GGA-PBE run on orthorhombic TiPtGe2 [Pmc2_1, no. 26], (010) surface plane, 19.4 Å film finished: nearest-neighbor distance averaged over all atoms = 2.559 angstrom, distance between the top and bottom atomic planes of the slab = 17.73 angstrom, shortest interatomic distance = 2.473 angstrom
PBE+D3(BJ) run on 2H-gallium monosulfide, freestanding sheet, 4 layers finished: nearest-neighbor distance averaged over all atoms = 2.340 angstrom, thickness t measured between outermost atomic centres = 27.76 angstrom, mean interlayer spacing ⟨d⟩ = 7.706 angstrom
GGA-PBEsol run on cubic nickel sulphide [Fm-3m, no. 225], (110) surface plane, 13.2 Å film finished: nearest-neighbor distance averaged over all atoms = 2.263 angstrom, distance between the top and bottom atomic planes of the slab = 11.48 angstrom, shortest interatomic distance = 2.194 angstrom
PBE+D3(BJ) run on ScSbSeTe2 [R3m], sheet, 1 layer finished: nearest-neighbor distance averaged over all atoms = 2.845 angstrom, thickness t measured between outermost atomic centres = 6.921 angstrom, lattice constant a = 4.099 angstrom
GGA-PBE run on tetragonal CoGa3 [P4_2/mnm, no. 136], (100) surface plane, 6.3 Å film finished: nearest-neighbor distance averaged over all atoms = 2.396 angstrom, distance between the top and bottom atomic planes of the slab = 4.678 angstrom, shortest interatomic distance = 2.274 angstrom
PBE+D3(BJ) run on monoclinic SO6I2 [C2/c, no. 15], freestanding sheet, 1 layer finished: nearest-neighbor distance averaged over all atoms = 1.723 angstrom, thickness t measured between outermost atomic centres = 1.808 angstrom, lattice constant a = 4.676 angstrom, unit cell dimension b = 15.32 angstrom
GGA-PBEsol run on trigonal GaAl2As2Sb [P3m1, no. 156], (11-20) surface plane, 4.1 Å film finished: nearest-neighbor distance averaged over all atoms = 2.443 angstrom, distance between the top and bottom atomic planes of the slab = 2.987 angstrom, shortest interatomic distance = 2.398 angstrom
GGA-PBEsol run on epsilon-cobalt monosilicide, (001) surface plane, 4.4 Å film finished: nearest-neighbor distance averaged over all atoms = 2.274 angstrom, distance between the top and bottom atomic planes of the slab = 2.847 angstrom, shortest interatomic distance = 2.260 angstrom